Simulation summary

ωB97M-V//ωB97X-D3(BJ) gives the gas-phase dissociation n-C4F9⁻ → n-C3F7⁻ + CF2 (parent molecule: nonafluorobutyl radical) (remark: not checked against measurements) a dissociation energy at 0 K of 2.26 eV.
ωB97X-D3(BJ) predicts that gaseous CrO3⁺ (doublet, cation of: chromium trioxide) has a zero-point energy of 0.238 eV.
a collision-limit estimate on PBE0-D3(BJ) gives the gas-phase reaction [BH2Br]2 → 2 BH2Br (remark: not checked against measurements) a log10 of an upper bound on the high-pressure rate constant in s⁻¹ (200 °C) of 5.7, a log10 of an upper bound on the high-pressure rate constant in s⁻¹ (300 °C) of 7.9 and a log10 of an upper bound on the high-pressure rate constant in s⁻¹ (400 °C) of 9.4.
HSE06 at r2SCAN's lattice predicts that a Mg–Si defect pair (Mg(Si)–Si(N)) in beta-silicon nitride [P63/m, #176] (charge +1, Cs symmetry, local vibrational mode: the only one, mostly of atoms other than the defect's Si, in a phonon gap) (remark: its lab check passed, but had no case like this) has a harmonic wavenumber of 803 cm-1.
optB88-vdW//rev-vdW-DF2 gives Al(CH3)2I* → Al(CH3)I* + CH3* on Al-terminated γ-TiAl(110) (remark: the same calculation in rev-vdW-DF2 missed its lab check; a reactant or product has no intact minimum) an energy of the transition state relative to the gas-phase reactant of -1.36 eV.
rev-vdW-DF2 predicts that an ordered monolayer of the thiol C18H38S (R-SH → RS* + H*, R = octadecyl, H* on a surface anion) on bare monoclinic ZrO2(-111) (remark: this kind of calculation missed its lab check; at one density or more, protons moved, so the layer isn't quite the equation's product) has a packing density with the lowest energy per molecule (out of 2.25 and 4.51) of 2.25 molecules/nm².
DFT (PBEsol) gives NaCl-type GaN with Sc substituting 45.8% of the cations (stress-free, one quasi-random Ga26Sc22N48 cell) (remark: the same calculation in HSE06 missed its lab check) a calculated band gap (counting any defect levels) of 1.39 eV.
DD-PBE0 on HSE06 geometries gives a vacancy–O defect pair (Va(Si)–O(i)) in diamond cubic silicon (charge +1, spin 1/2, about C2v symmetry, nucleus: Si with 4 Si at 2.35 to 2.37 Å, 3.63 Å from the atom with the most spin, mean of 4 alike) (remark: the isotropic part lacks core polarization) an isotropic ²⁹Si hyperfine coupling a of -15.0 MHz and an axial ²⁹Si hyperfine coupling b (A∥ = a + 2b) of -1.86 MHz.
ωB97M-V//ωB97X-D3(BJ) gives the addition reaction WO2Cl2 + HCHO → W(HCOO)(OH)Cl2 in the gas phase (remark: not checked against measurements; strong spin-orbit coupling is left out) a transition-state enthalpy at 298 K (relative to the separated reactants, singlet path, step 1 of 2) of 39.2 kJ/mol.
r2SCAN with half a core hole predicts that an O atom (neighbours In at 2.12 Å (which has 5 O), In at 2.15 Å (5 O), In at 2.17 Å (5 O), In at 2.20 Å (5 O)) in amorphous In-Ga-Zn oxide (In:Ga:Zn = 4:1:1) (defect-free, quenched sample 1, 1 eV broadening, energy scale calibrated to ZnO's measured peak) (remark: such values missed their lab check; a learned potential made the glass) has an onset of the O K-edge absorption (where the cross-section reaches 0.25 Mb) of 531.63 eV, a centroid of the O K-edge absorption (over 528 to 548 eV) of 538.69 eV, a peak energy of the O K-edge absorption (1st of 2 peaks) of 533.7 eV and a peak energy of the O K-edge absorption (2nd of 2 peaks) of 539.8 eV.
r2SCAN+rVV10 predicts that Pbca HfO2 doped with W on 6.25% of cation sites, charge-compensated by vacancies on 3.12% of cation sites (stress-free, one quasi-random Hf29W2O64 cell) has a mean Bader charge of W of 3.12 e, a mean Bader charge of Hf of 2.73 e and a mean Bader charge of O of -1.33 e.
r2SCAN+rVV10 predicts that the ligand transfer F* + Ga(CH3)3 → CH3* + GaF(CH3)2, which hands CH3 to a top Hf atom (originally bonded to 5 F and 3 O) on fluorinated monoclinic HfO2(-111), with 18.3 F per nm² (1.31 nm² cell) (remark: the starting site has a lower form; the surface is metastable, as it has a lower form) has a length of the new C-Hf bond in the product of 2.19 Å.
HSE06 on r2SCAN geometries predicts that a Ga atom (bonded to 4 O; 2.47 Å from the defect) at interstitial H (charge +1; as a hydroxyl; nearest metals Ga at 2.5 Å, Zn at 2.6 Å, Zn at 2.6 Å, Zn at 2.7 Å and Zn at 2.7 Å) in amorphous In-Ga-Zn-O (In:Ga:Zn = 1:3:2) (remark: such values missed their lab check; a learned potential made the glass) has a quadrupole coupling C_Q of ⁷¹Ga of 21.1 MHz.
r2SCAN with a full core hole gives an O atom (neighbours Ga at 1.82 Å (which has 4 O), Zn at 1.93 Å (4 O), In at 2.18 Å (6 O), Zn at 2.37 Å (5 O)) in amorphous In-Ga-Zn-O (In:Ga:Zn = 1:2:1) (defect-free, quenched sample 3, 1 eV broadening, energy scale calibrated to ZnO's measured peak) (remark: not checked against measurements; a learned potential made the glass) a peak cross-section of the O K-edge absorption (1st of 4 peaks) of 0.83 Mb, a peak cross-section of the O K-edge absorption (2nd of 4 peaks) of 0.85 Mb, a peak cross-section of the O K-edge absorption (3rd of 4 peaks) of 1.01 Mb and a peak cross-section of the O K-edge absorption (4th of 4 peaks) of 0.36 Mb.
rev-vdW-DF2 with HSE06 band edges gives Ga on Ti's site in tetragonal PbTiO3 [P4mm] (with the pure elements as reservoirs) (remark: not checked against measurements) a formation energy with Fermi level in mid gap of 4.20 eV and a most stable charge with Fermi level in mid gap of -1 e.
LDA on r2SCAN geometries gives slip by 1/2[1-10] on (110) in ZnSe [F-43m] (remark: not checked against measurements) a unstable stacking fault energy (relaxed only along the normal) of 1032 mJ/m².
ωB97M-V//ωB97X-D3(BJ) predicts that gaseous SnMe2(OCH2CF3) (name: dimethyl(2,2,2-trifluoroethoxo)tin) (remark: not checked against measurements) has an adiabatic electron affinity of 2.30 eV.
r2SCAN-D4//ωB97X-D3(BJ) predicts that gaseous SiH(NMe2) (name: (dimethylamido)hydridosilicon) (remark: not checked against measurements; more diffuse functions might bind the anion more; the ion is at best metastable) has an adiabatic electron affinity of 0.28 eV and an anion vertical detachment energy of 0.42 eV.
HISS gives an O vacancy near the interface of m-HfO2(001) on a-SiO2 (1.7 Å into the monoclinic HfO2 from interface 2, at a site bonded to 3 Hf) (remark: one site in one model; shallow levels aren't counted) a stable charge with the Fermi level at the VBM of monoclinic HfO2 of 2 e and a stable charge with the Fermi level at the CBM of monoclinic HfO2 of -2 e.
scalar-relativistic r2SCAN predicts that an isolated pair of neutral Li and Sc atoms (lowest electronic state found, spin-unrestricted) has an expectation value of S² (0.07 Å apart) of 12, an expectation value of S² (0.1 Å apart) of 6.00, an expectation value of S² (0.125 Å apart) of 6.00, an expectation value of S² (0.15 Å apart) of 6.00, an expectation value of S² (0.2 Å apart) of 2.00 and an expectation value of S² (0.25 Å apart) of 2.00.
r2SCAN meta-GGA gives an O atom (bonded to 2 In and 2 Ga; 2.92 Å from the defect) at interstitial H (charge -1; as a hydroxyl; nearest metals Ga at 2.3 Å, Zn at 2.5 Å, Zn at 2.5 Å, Zn at 2.5 Å and Ga at 2.6 Å) in amorphous In-Ga-Zn oxide (In:Ga:Zn = 4:2:3) (remark: such values missed their lab check; a learned potential made the glass; it may ionize in a larger cell; metals trap two of the electrons, and in HSE06 such forms are almost never as stable as charge +1; the sign means little, as η is near 1) a quadrupole coupling C_Q of ¹⁷O of 2.39 MHz and a field-gradient asymmetry η of 1.
optB88-vdW//rev-vdW-DF2 predicts that the reaction Al(CH3)2Cl2* → Al(CH3)2Cl* + Cl* on Al/Co-terminated CoAl(110) (remark: the same calculation in rev-vdW-DF2 missed its lab check; a bond is so stretched that an adsorbate may be little more than its pieces; a pose with a barely broken bond is lower) has an activation barrier from the adsorbed reactant of 0.21 eV.
DD-PBE0 on HSE06 geometries predicts that a Cu substitutional on Si in α-quartz silica (charge -1, spin 1, about C2 symmetry) has a net spin on all the Cu atoms of 1.28 electrons, a net spin on all the O atoms of 0.70 electrons and a net spin on all the Si atoms of 0.02 electrons.
r2SCAN meta-GGA gives TaN [P-6m2] (WC-type structure, in shear on (0001) along [1-100], other stresses relaxed) a distance between the Ta-N neighbours that the load stretches most (at 15.9% shear strain) of 2.535 Å, a distance between the Ta-N neighbours that the load stretches most (at 17.5% shear strain) of 2.593 Å, a distance between the Ta-N neighbours that the load stretches most (at 19.2% shear strain) of 2.654 Å and a distance between the Ta-N neighbours that the load stretches most (at 21% shear strain) of 2.717 Å.